DFT results

orthorhombic HfAl (Cmcm), Hf–vacancy pair on the Al sublattice by PBEsol + transition-state theory with r2SCAN vibrations (remark: the same calculation in r2SCAN missed its lab check on diffusion in compounds; a lower path may exist) -> log10(D_defect,b / cm² s⁻¹) at 300 °C -20.1
rhombohedral aluminum fluoride, Cr_i center by r2SCAN with HSE06 band edges (remark: a lower state may be missing; an unsure finite-size correction) -> zero-phonon transition energy for hole capture by the q = +1 defect 5.66 eV, E_rel (h⁺ capture at q = +1) 1.73 eV, mean energy of the phonons coupled to hole capture by a centre of charge +1 59 meV, lower bound on the Huang–Rhys factor S for hole capture in charge state +1 29.4, classical nonradiative hole-trapping barrier (defect charge +1 before capture) 2.24 eV, emission FWHM at room temperature for hole capture in charge state +1 0.83 eV